DFT results

1. L12 Ag3Au(111) surface (Pm-3m, cubic), 4.8 Å film: PBE (remark: doubtful) density of states within about 0.2 eV of the Fermi energy 0.263 states/eV per atom
2. argutite (germanium dioxide): PBE theoretical largest spacing between adjacent energy levels near the Fermi level 1.630 eV, theoretical energy gap between occupied and unoccupied states 1.630 eV; vs lab value: band gap = 4.68 eV (rutile)